Calculated properties

## ordered Hf₀.₂₅Zr₀.₅Ti₀.₂₅O₂ in #25
WC results
remark: doubtful: it includes the strain energy of another functional's geometry
energy of formation: -3.36 eV per atom

## SbScSe₂Te in #160
PET-OMAD-S+D3(BJ) (machine-learned potential) results
energy of formation: -0.80 eV per atom

## TaSi₄CGe₄ in #8
PBEsol results
energy of formation: 0.33 eV per atom

## Cd₅MgS₃Se₃ in #156
PBEsol results
energy of formation: -0.71 eV per atom

## ordered Sn₀.₅Ge₀.₅O in #36
LDA results
remark: doubtful: it includes the strain energy of another functional's geometry
energy of formation: -1.30 eV per atom

## Sn₂CSi₂ in #160
r2SCAN results
energy of formation: 0.66 eV per atom

## WPdGe in #129
PET-OMAD-S (machine-learned potential) results
energy of formation: -0.04 eV per atom

## HfTi2O6 in I4/mmm
MACE-MPA-0 (machine-learned potential) results
energy of formation: -3.16 eV per atom